Calculations on Pb3CdS2Se2(11-20) surface in R-3m (8.3 Å slab) with HSE yield an electron affinity of 3.13 eV.
Calculations on the (010) surface of Ga3Al2PAs4 in Cm (4.0 Å film) with HSE yield an electron affinity of 3.45 eV.
Calculations on SrSn2Te3(010) surface in C2/m (13.7 Å slab) with N12 yield an electron affinity of 4.37 eV.
With r²SCAN+D3(BJ)-ATM, we obtain for a free-standing 2D crystal of HfSnPtSe6 an electron affinity of 4.81 eV.
Calculations on Cd2Zn3S2Te3(11-20) surface in R3m (6.3 Å slab) with HISS yield an electron affinity of 3.37 eV.
With HSE, we obtain for LaSeO3F(001) surface in P2_1/m (13.4 Å slab) an electron affinity of 0.90 eV.
With LDA, we obtain for scheelite-type barium molybdate(001) surface in I4_1/a (12.6 Å slab) an electron affinity of 2.90 eV.
With r²SCAN, we obtain for NaAcPo2(11-20) surface in R-3m (4.8 Å slab) an electron affinity of 2.62 eV.
Calculations on a free-standing 2D crystal of CrPS3Te in C2/m (1-layer slab) with r²SCAN yield an electron affinity of 5.06 eV.
With HSE, we obtain for AcZn2VN4(100) surface in I-42m (13.4 Å slab) an electron affinity of 3.97 eV.
Calculations on the (11-20) surface of MgSn2As2 in R-3m (4.0 Å film) with SG4 yield an electron affinity of 4.30 eV.
Calculations on Pb4SnSe2Te3(010) surface in Imm2 (9.5 Å slab) with GGA-PBEsol yield an electron affinity of 3.83 eV.